[r2SCAN+rVV10] amorphous InGaZnO4 with 6.9 OH/nm², reaction O-Ta(NMe2)4* + H2O → O-Ta(NMe2)3(OH)* + HNMe2 (co-reactant's ligand exchange; following O-H* + Ta(NMe2)5 → O-Ta(NMe2)4* + HNMe2; the grafted Ta is bonded to two O of the surface), in-plane supercell area 1.16 nm² (remark: one patch of a glass that a learned potential made): d(Ta-O) of the new bond, product = 1.95 Å